HSE06, on the structure from r2SCAN predicts that ScGaO₃ (scandium gallium oxide) [P6₃/mmc, #194] has an electronic permittivity in HSE06 of 3.83.